First-principles data

1. tetragonal Sc5PdPt4 (P4/mmm, No. 123): r2SCAN meta-GGA E_form -1.23 eV atom⁻¹
2. hexagonal Rh2SbTe (P-6m2, No. 187): r2SCAN meta-GGA absorption cross section per unit volume of a small sphere in water from 400 to 700 nm 24 μm²/μm³, absorption cross section per unit volume of a small sphere in water from 700 to 1350 nm 5.4 μm²/μm³